Computed values

crystal  space group  theory  remark  result
CaGe2Te3  Immm  DFT (LDA)  -  m_h* (harmonic average over directions) 0.097 m_e
SrSn₂Te₃  No. 164  GLLB-SC  -  m_h* (harmonic average over directions) 0.221 m_e
ScBrI₂  No. 12  DFT (LDA)  doubtful  m_h* (harmonic average over directions) 0.616 m_e
Mg₃ZnGe₂O₈  No. 166  hybrid DFT (HSE06)  doubtful  m_h* (harmonic average over directions) 1.391 m_e
KNaAl₂Po₃Te  No. 5  DFT (r2SCAN)  -  m_h* (harmonic average over directions) 0.497 m_e; highest Γ-point phonon frequency of the simulation cell 317.6 1/cm; mixing energy relative to Na₂Al₂Po₃Te and K₂Al₂Po₃Te in the Fmm2 structure 6.217 meV per atom
Tl3ClBr2  P-3m1  DFT-PBEsol  doubtful  m_h* (harmonic average over directions) 0.369 m_e
HfSiC₂  No. 186  MS2  -  m_h* (harmonic average over directions) 0.455 m_e
Al₄AsBi₃  No. 25  DFT (r2SCAN)  doubtful: the gap is so narrow that the bands may be inverted  m_h* (harmonic average over directions) 0.273 m_e
GeSnS2  Amm2  LDA (VWN)  doubtful: the gap is so narrow that the bands may be inverted  m_h* (harmonic average over directions) 0.154 m_e
Cs₂Sn₂O₃  No. 166  DFT-PBEsol  -  m_h* (harmonic average over directions) 0.197 m_e; G_VRH 18.22 GPa; polycrystalline Young's modulus (Hill) 43.88 GPa; C11 79.91 GPa; C12 21.26 GPa
Sn₃Si₅  No. 215  DFT (r2SCAN)  -  m_h* (harmonic average over directions) 0.160 m_e
MgGeN2  I-42d  DFT (r2SCAN)  -  m_h* (harmonic average over directions) 0.591 m_e